DFT results

Calculations on NiAuSn$_{8}$ (space group C222, orthorhombic) (-2.4% (100) biaxial strain) with PBEsol yield a maximum first-shell bond length around nickel of 2.707 Å and an out-of-plane strain ε$_{⊥}$ for the (100) orientation of 1.853 %.
Calculations on Ni$_{3}$Al$_{4}$ (space group C2/m, monoclinic) (+2.4% (100) biaxial strain) with PBEsol yield a maximum first-shell bond length around nickel of 2.517 Å and an out-of-plane strain ε$_{⊥}$ for the (100) orientation of -3.980 %.
Calculations on HfNiGe$_{2}$ (space group Pmc2$_{1}$, orthorhombic) (+1% (001) biaxial strain) with PBE yield a maximum first-shell bond length around nickel of 2.554 Å and an out-of-plane strain ε$_{⊥}$ for the (001) orientation of -1.009 %.
With LDA, we obtain for HfZrNi$_{2}$Si$_{4}$ (space group Pm, monoclinic) (-1.5% (001) biaxial strain) a maximum first-shell bond length around nickel of 2.596 Å and an out-of-plane strain ε$_{⊥}$ for the (001) orientation of 1.722 %.
Calculations on CoNi$_{3}$Ge$_{2}$Si$_{2}$ (space group Pmm2, orthorhombic) (ε_[010] = -1.2%, uniaxial) with r2SCAN yield a maximum first-shell bond length around nickel of 2.711 Å and an average transverse strain of 0.658 %.
With PBEsol, we obtain for PdNiGeSi (space group Pm, monoclinic) (+3% (001) biaxial strain) a maximum first-shell bond length around nickel of 2.962 Å and an out-of-plane strain ε$_{⊥}$ for the (001) orientation of -3.225 %.
With r2SCAN, we obtain for Pt2Mo-type VNi$_{2}$ (space group Immm, orthorhombic) (ε_[100] = +2%, uniaxial) a maximum first-shell bond length around nickel of 2.553 Å and an average transverse strain of -0.692 %.
With PBEsol, we obtain for Ni3Cu3Sn2 (space group Pm) (-0.75% uniaxial strain along [001]) a maximum first-shell bond length around nickel of 2.832 Å and an average transverse strain of 0.251 %.
Calculations on PdNiGe$_{2}$ (space group Pmn2$_{1}$, orthorhombic) with PBE yield a maximum first-shell bond length around nickel of 2.946 Å.
With PBE, we obtain for Ti$_{2}$Ni$_{2}$GeSi$_{3}$ (space group Pm, monoclinic) (ε_[100] = -2%, uniaxial) a maximum first-shell bond length around nickel of 2.482 Å and an average transverse strain of 0.853 %.
Calculations on Fe$_{2}$Ni$_{5}$ (space group C2/m, monoclinic) (+1.5% (001) biaxial strain) with PBEsol yield a maximum first-shell bond length around nickel of 2.529 Å and an out-of-plane strain ε$_{⊥}$ for the (001) orientation of -1.502 %.
With PBE, we obtain for PdNiSi$_{2}$ (space group Pmn2$_{1}$, orthorhombic) a maximum first-shell bond length around nickel of 2.836 Å.
With PBE, we obtain for CoNiSi$_{2}$ (space group Pmc2$_{1}$, orthorhombic) (at 9 GPa) a maximum first-shell bond length around nickel of 2.688 Å and a ΔV/V of -4.519 %.
With PBE, we obtain for Hf$_{2}$CoNi$_{2}$Si$_{4}$ (space group Imm2, orthorhombic) (at 3 GPa) a maximum first-shell bond length around nickel of 2.758 Å and a ΔV/V of -2.406 %.
With PBEsol, we obtain for Pt$_{3}$Ni$_{5}$Ge$_{3}$Si$_{5}$ (space group Pm, monoclinic) (+1.5% (001) biaxial strain) a maximum first-shell bond length around nickel of 2.956 Å and an out-of-plane strain ε$_{⊥}$ for the (001) orientation of -1.663 %.
Calculations on Co$_{2}$NiCu (space group Pmm2, orthorhombic) with PBEsol yield a maximum first-shell bond length around nickel of 2.474 Å.